Calculated properties

V_As near the HfO2/GaAs(110) interface, interface 1 (HfO2 on the upper (110) face of GaAs), 7.1 Å into GaAs, bonded to 4 Ga / DFT (r2SCAN) (remark: one site in one model; one charge is only metastable; the defect moves or rebonds away from this site; the same calculation in HSE06 missed its lab check) / energy of the -1/-2 transition level relative to the valence-band edge of GaAs 0.89 eV